Computed values

Calculations on the (210) surface of Cd6MnO8 (Fm-3m) with DFT-r2SCAN yield a specific surface energy of 1.2 J/m2. Calculations on the Sn2K2S5 (010) surface (C2/c, monoclinic) with r2SCAN+rVV10 yield a specific surface energy of 0.3 J/m2. With r2SCAN+rVV10, we obtain for the PtBaAs2 (131) surface (Cmcm, orthorhombic) a specific surface energy of 0.8 J/m2. Calculations on the CoV8 (22-43) surface (R-3, rhombohedral) with DFT-r2SCAN yield a specific surface energy of 2.6 J/m2. With DFT-r2SCAN, we obtain for the (110) surface of MnPt (P4/mmm) a specific surface energy of 2.1 J/m2. Calculations on the Al4RhLi3 (211) surface (Im-3m, cubic) with DFT-r2SCAN yield a specific surface energy of 1.1 J/m2. With DFT-r2SCAN, we obtain for the Co3FeGe (0001) surface (R3m, rhombohedral) a specific surface energy of 1.9 J/m2. With DFT-r2SCAN, we obtain for the Pb4Pd15Sc (113) surface (P4/mmm, tetragonal) a specific surface energy of 1.3 J/m2. Calculations on the Cd3LiCsO4 (20-1) surface (Cm, monoclinic) with DFT-r2SCAN (remark: may be polar) yield a specific surface energy of 0.6 J/m2. With DFT-r2SCAN, we obtain for the half-Heusler IrZrAs (331) surface (F-43m, cubic) (remark: may be polar) a specific surface energy of 1.9 J/m2. With r2SCAN+rVV10, we obtain for the (01-1) surface of Na4P4O12·4H2O (P-1) a specific surface energy of 0.3 J/m2. With r2SCAN+rVV10, we obtain for the Rb2AsCl5 (301) surface (I4mm, tetragonal) a specific surface energy of 0.2 J/m2.